Simulation summary

[HSE] KAgF2 (R-3m): calculated smallest direct gap = 5.314 eV